DFT results

With DFT-r2SCAN, we obtain for Ge on Si's site next to interstitial H in beta-Si3N4 in P63/m (charge -1, Cs symmetry, local vibrational mode: the highest of 2, mainly a stretch of N-H) a v = 0 → 1 transition wavenumber in this mode's one-dimensional anharmonic potential of 3392 cm^-1, an anharmonic first-overtone frequency of 6635 cm^-1, an anharmonic v = 0 → 1 transition wavenumber on deuteration (H → D) of 2505 cm^-1, a ν(H)/ν(D) (anharmonic) of 1.354 and a relative anharmonic shift from the harmonic wavenumber of -4.1 %.
Calculations on Mg on Si's site next to interstitial H in α-quartz SiO2 in P3221 (charge -1, C1 symmetry, local vibrational mode: the highest of 3, mainly a stretch of O-H) with DFT-r2SCAN (remark: the neighbours' giving way would lower it by roughly 3%) yield a v = 0 → 1 transition wavenumber in this mode's one-dimensional anharmonic potential of 3294 cm^-1, an anharmonic first-overtone frequency of 6396 cm^-1, an anharmonic v = 0 → 1 transition wavenumber on deuteration (H → D) of 2436 cm^-1, a ν(H)/ν(D) (anharmonic) of 1.352 and a relative anharmonic shift from the harmonic wavenumber of -5.4 %.